Calculations on a surface Cu atom (bonded to 9 Cu, and to Al of the adsorbate; level with the adsorbate-free surface's top heavy atom; one of 2 alike) beside intact adsorbed AlMe3 on bare (111)-oriented copper surface (θ = 1.14 nm⁻²) with r²SCAN+rVV10 yield a minimum bond distance r_min(Cu–Cu) of 2.49 Å, a Cu-Cu bond length (max) of 2.56 Å and a copper–aluminum bond distance to the adsorbate of 2.62 Å.